Simulation summary

With PBEsol ΔSCF on r²SCAN+rVV10 geometries, we obtain for a surface Al atom (bonded to 3 N, and to O of the adsorbate; 0.1 Å above the adsorbate-free surface's top heavy atom; one of 2 alike) beside reacted H2O2 (split into O2 (on Al) and 2 × H (on N)) on clean (10-10)-oriented AlN surface (coverage 1.08 per nm²) (remark: its lab check passed, but had no case like this; other products may be lower) an Al 2p3/2 chemical shift referenced to the substrate's own Al 2p3/2 line of 0.24 eV.
With RPBE//rev-vdW-DF2, we obtain for adsorbed CH2CNCH2 on the Si-terminated (011) facet of IrSi (axes chosen so that b < a < c) (remark: the same calculation in rev-vdW-DF2 missed its lab check) a formation energy relative to CH4(g), NH3(g) and H2(g) of 4.88 eV.
Calculations on the reaction 3 CoSi(s) + CoCp(CO)2(g) → 2 Co2Si(s) + SiO2(s) + 23/4 C(s) + 5/4 CH4(g) with rev-vdW-DF2 (remark: this method missed its lab check, putting depositions too far uphill) yield an electronic contribution to the reaction energy of -7.04 eV, a free energy of reaction, ΔG_r, at 200 °C and a partial pressure of 1 bar for each gas of -6.59 eV, a free energy of reaction, ΔG_r, at 300 °C and a partial pressure of 1 bar for each gas of -6.50 eV and a free energy of reaction, ΔG_r, at 400 °C and a partial pressure of 1 bar for each gas of -6.40 eV.
With r2SCAN, we obtain for the point defect C_As in CuAu-ordered Ga0.5Al0.5As (an ordered alloy) a Bader charge of the C atom in charge state -1 of -2.18 e.
With ωB97M-V//ωB97X-D3(BJ), we obtain for gaseous AuI (name: gold monoiodide) a ΔE for cation relaxation from the neutral equilibrium structure of 0.00 eV and an E(anion, optimized) − E(anion, neutral geometry) of -0.15 eV.
With binary-encounter-Bethe (BEB) theory on Hartree-Fock orbitals with an ωB97M-V threshold, we obtain for gaseous Mo(O2CH)2 (name: bis(formato)molybdenum) (remark: not checked against measurements; Hartree-Fock's electronic state may differ from DFT's) a total electron ionization (EI) cross-section maximum of 13.1 Å² and an electron kinetic energy at the ionisation cross-section peak (E_peak) of 94 eV.
With PBE0-D3(BJ) on r²SCAN+rVV10 geometries, we obtain for one CO molecule in Si32C16O48H32 supercell representing OSG (SiCOH) with one CH2 bridge per three oxygen bridges (at one cell's lowest site, centred 3.36 Å from the nearest atom of the undisturbed glass, closest contact C to H 2.92 Å) (remark: not checked against measurements; the glass is a bond-switching model) a gas insertion energy E_ins (w.r.t. the free gas, negative for binding) of -0.32 eV.
Calculations on the (101) surface of HfSi [Pnma] (outer planes as cut: Si/Si/HfSi/Hf at depths of 0.0/0.8/1.2/2.3 Å, axes: 6.9 × 3.8 × 5.2 Å) with optB88-vdW//rev-vdW-DF2 (remark: not checked against measurements) yield a work function of 5.12 eV.
With HISS, we obtain for the vanadium interstitial in silicon-I (net spin 4 μB at charge +1 and 5 μB at charge 0) (remark: the spin is unsure; this level is far from its measurements; such values missed their lab check) a ΔE_rel at q = +1, initial geometry q = 0 of 0.04 eV, a HR factor, q = +1, starting at the q = 0 geometry of 1.2, an accepting-mode phonon energy ħΩ for charge state +1, along the +1/0 configuration coordinate of 32 meV, a ΔE_rel at q = 0, initial geometry q = +1 of 0.04 eV, a HR factor, q = 0, starting at the q = +1 geometry of 1.2 and an accepting-mode phonon energy ħΩ for charge state 0, along the +1/0 configuration coordinate of 31 meV.
Calculations on a Mo vacancy in a stack of amorphous Al2O3 between Mo(110) electrodes with 6.2 more O per nm² (4.4 Å inside the electrode from interface 1, at a site bonded to 14 Mo, 8.9×10¹³ per cm²) with LAK (remark: one site in one model; only its sign was checked against measurements) yield a shift of the metal/oxide barrier for electrons (positive toward higher effective work function) of 0.01 eV.
Calculations on a single Co adatom on one layer of pseudomorphic Ta on Mo(110) with PBEsol (remark: not checked against measurements; functionals disagree on its spin; the added element's arrangement is assumed) yield an E_a for hopping along the fast-diffusion direction of 0.619 eV.
With PBE0-D3(BJ)//ωB97X-D3(BJ), we obtain for the unimolecular decomposition of H2NCH2CH2NH2(g) to NH2CHCH2NH2(g) and H(g) (parent molecule: ethylenediamine) (remark: not checked against measurements) a dissociation energy at 0 K of 3.64 eV.
With HSE06 on r²SCAN geometries, we obtain for an O atom (bonded to 2 In and 1 Ga; 2.44 Å from the defect) at an O vacancy holding two H (charge +2; as one H on metal and a hydroxyl; the missing O was bonded to 4 In; nearest metals In at 2.0 Å, In at 2.3 Å, In at 2.4 Å, In at 2.7 Å and In at 3.6 Å) in In-Ga-Zn oxide (amorphous, 2:1:1 metal atomic ratio) (remark: such values missed their lab check; a learned potential made the glass) a ¹⁷O NMR quadrupolar coupling parameter C_Q of 4.46 MHz.
With r²SCAN+rVV10//rev-vdW-DF2, we obtain for adsorbed CH3CCH on the Si-terminated (011) facet of PtSi (axes chosen so that b < a < c) (remark: the same calculation in rev-vdW-DF2 missed its lab check on binding energies) a harmonic Gibbs free energy of adsorption at 10 Pa and 200 °C of -1.23 eV, a harmonic Gibbs free energy of adsorption at 10 Pa and 300 °C of -0.97 eV and a harmonic Gibbs free energy of adsorption at 10 Pa and 400 °C of -0.71 eV.
With ωB97M-V//ωB97X-D3(BJ), we obtain for the gas-phase dissociation Zr(NMe2)(OH)⁻ → Zr(NMe2) + OH⁻ (remark: not checked against measurements; a ground state's spin is unsure) an energy of dissociation at 0 K of 4.20 eV.
With LDA, we obtain for charge-compensated Y/Ti co-doped polar orthorhombic Hf0.5Zr0.5O2 (Pca2_1) with Y on 6.25% and Ti on 3.12% of cation sites and vacancies on 1.56% of O sites (stress-free, one quasi-random Zr15Hf14Y2TiO63 cell, uniform polarization reversal with the polar and spacer layers swapping roles) (remark: the same calculation in r2SCAN+rVV10 missed its lab check; real films switch at far lower fields) an intrinsic coercive field from the maximum slope of the switching path, forward of 8.1 MV/cm and an intrinsic coercive field from the maximum slope of the switching path, backward of 7.3 MV/cm.
Calculations on γ-SrRh2As2 (r2SCAN structure) with PBEsol yield a mean Fermi velocity v_F of 5.10 ×10⁵ m/s.
With r2SCAN, we obtain for the Frank partial of interstitial type in Ge [Fd-3m] (Burgers vector 1/3⟨111⟩, line along ⟨110⟩, fault plane (111), core structure: 5/7 ring, with every atom fourfold, dipole array with cores 20 Å apart) (remark: the same calculation in HSE06 missed its lab check; the cell has little or no gap, so it may not be converged; bands overlap or are partly filled) a topmost filled level measured from the top of the bulk valence band, at a bulk gap of 0.34 eV of 0.04 eV and an E_LUMO − E_VBM(bulk) (bulk E_g = 0.34 eV) of 0.03 eV.
Calculations on the etch step *Hf + *OH + HF(g) + H2O(g) → *Hf-F + H2O(g) + H2O(g) (HF turning OH into H2O, with H2O as the proton's relay) on aminated monoclinic HfO2(001), with 3.8 bridging NH2 and 3.8 bridging OH per nm² (1.06 nm² cell) with r²SCAN+rVV10 (remark: not checked against measurements; the surface is metastable, as it has a lower form) yield a coadsorption energy of the two molecules before reaction (negative = bound) of -1.26 eV.
Calculations on an inhibitor layer of hexanethiol (bound by HexSH + OH* → C6H13S* + H2O) on amorphous SiO2 with 4.1 OH per nm² (1.45 nm² cell) with HSE06-D3(BJ)//r²SCAN+rVV10 (remark: r2SCAN+rVV10 missed its lab check on layers' densities and losses; one patch of a glass that a learned potential made; the full layer is unfavourable at 200 °C and 100 Pa; the slab has a lower form; this layer may not form) yield a saturated surface coverage, with filling stopped when sites run out or the energy gain per further molecule is more than 0.7 eV below that of the first of 3.4 molecules per nm².
Calculations on the gas-phase reaction InMe2(OSiMe3) → InMe2 + OSiMe3 with PBE0-D3(BJ) yield an In-O bond distance to the departing ligand in the reactant complex of 2.006 Å, a total Mayer-Wiberg bond order to the leaving ligand of 0.72, a compliance-based force constant of the bond that breaks of 261 N/m, a total Bader charge of the departing ligand in the reactant complex of -0.71 e and an electronic bond dissociation energy without fragment relaxation of 423 kJ mol⁻¹.
With B3LYP-D4/C-PCM with no outer waters, we obtain for [Ru(NH3)4(H2O)2]²⁺ dissolved in water (octahedral, singlet) an O-H bond distance (most positive H) of 0.971 Å, a zero-point energy of 540.4 kJ mol⁻¹ and a coordination number of ruthenium of 6.
Calculations on aqueous-phase oxidation by the HO2⁻ anion of the Ge–H bond in SiGe modeled as a Ge(SiH3)2F–H cluster (3 further explicit waters, etchant at 1 mol/L, multistep oxidation) with B3LYP-D4/C-PCM (remark: this method missed its lab check; ωB97M-V's barriers for Ge and SiGe are far above those from measured etch rates) yield a free energy rise between the two structures that determine the ωB97M-V barrier (25 °C) of 92.5 kJ mol⁻¹.
With rev-vdW-DF2, we obtain for Al(CH3)Cp adsorbed on Al-terminated γ-TiAl(110) (remark: this method missed its lab check) an E_form (ref. Al(s), CH4(g), H2(g)) of 5.26 eV.